- pristine Ru(0001), surface Ru atom (bonded to H and 9 Ru, and to C and Si of the adsorbate; 0.1 Å above the adsorbate-free surface's top heavy atom) beside reacted SiMe3(OEt) (split into C4H11OSi (on Ru) and CH3 (on Ru)), θ = 0.99 nm⁻²: PBEsol ΔSCF on r2SCAN+rVV10 geometries (remark: its lab check passed, but had no case like this; other products may be lower) E_B(Ru 3d5/2) (E_F = 0, calibrated to one experimental line) 279.80 eV, Ru 3d5/2 binding energy shift relative to the substrate peak -0.19 eV